First-principles data

crystal	symmetry	method	shear modulus [GPa]	Young's modulus [GPa]
CsCl-type OsSi	-	PBE	128	336
Zr3Pd4Cd	Im-3m	r2SCAN	16	46
nickel zinc germanide (NiZnGe)	Pnma	r2SCAN	50	133
scandium nickel copper silicide (Sc₂Ni₂CuSi₅)	Ibam	r2SCAN	65.1	170